Simulation summary

When strontium nitride iodide [R-3m, #166] is calculated with r²SCAN+rVV10 shifted to the HSE06 gap, the static index of refraction (electronic only) is 2.21, the clamped-ion dielectric permittivity ε(∞) is 4.90, the n at 589 nm is 2.35, the optical birefringence (λ → ∞) is 0.055, the birefringence value (Δn) at λ = 589 nm is 0.067 and the Abbe number (ν_d) is 11.

We ran r²SCAN shifted to the HSE06 gap on Ca7RuN6 [Pbcn, #60] and found that its static index of refraction (electronic only) is 2.98, its clamped-ion dielectric permittivity ε(∞) is 8.86, its n at 589 nm is 1.70, its optical birefringence (λ → ∞) is 0.091, its birefringence value (Δn) at λ = 589 nm is 0.326 and its direct-transition absorption onset at α = 1 × 10⁴ cm⁻¹ is 1.21 eV.